First-principles data

With DFT-r2SCAN, we obtain for Mo4Ru5Ag (C2/m) a ΔHf of 0.16 eV per atom.
Calculations on Sn2WZrS8 (C2/m, #12) with TM (remark: doubtful: it includes the strain energy of another functional's geometry) yield a ΔHf of -0.75 eV per atom.
Calculations on Al5Co2Sc (I4/mmm, #139) with DFT-PBEsol yield a ΔHf of -0.52 eV per atom.
Calculations on GeBi2S4 (I-4m2, #119) with r2SCAN+rVV10 yield a ΔHf of -0.32 eV per atom.
With DFT-r2SCAN, we obtain for Mn4HfTi3 (Fmmm, #69) (remark: doubtful: it includes the strain energy of another functional's geometry) a ΔHf of -0.06 eV per atom.
Calculations on ZrC12 (Fm-3m, #225) with DFT-r2SCAN yield a ΔHf of 2.22 eV per atom.
Calculations on SnPdSe3 (C2/m, #12) with r2SCAN+rVV10 yield a ΔHf of -0.37 eV per atom.
Calculations on Hf2Al2BaO8 (P-3, #147) with DFT-HSE06 (remark: doubtful: it includes the strain energy of another functional's geometry) yield a ΔHf of -3.31 eV per atom.
With PET-OMat-S (machine-learned potential), we obtain for Li2MgSiTe4 (I-4) a ΔHf of -0.64 eV per atom.
Calculations on Al4In2N3As3 (Cm, #8) with DFT-r2SCAN yield a ΔHf of -0.59 eV per atom.
With DFT-r2SCAN, we obtain for V3ZrO6 (R-3, #148) a ΔHf of -2.84 eV per atom.
With PET-MAD-S 1.6 (machine-learned potential), we obtain for MgAu2SiS2Se2 (C2) a ΔHf of -0.59 eV per atom.
Calculations on Ga6SeTe8 (P3m1, #156) with SevenNet-l3i5 (machine-learned potential) (remark: doubtful: it includes the strain energy of another functional's geometry) yield a ΔHf of -0.20 eV per atom.
With DFT (LDA), we obtain for PbAl2SrO6 (R32, #155) a ΔHf of -2.75 eV per atom.
With DFT-r2SCAN, we obtain for Cu5Cr (Cm, #8) (remark: doubtful: it includes the strain energy of another functional's geometry) a ΔHf of 0.10 eV per atom.
With r2SCAN+D3(BJ), we obtain for C6H5BrN2 (P-1, #2) a ΔHf of -0.06 eV per atom.